With r2SCAN, we obtain for tetragonal CuCs3F5 (P4/mbm) a density of 4.83 g/cm³, an energy above competing phases of 7 meV/atom and a cohesive energy of 3.76 eV/atom.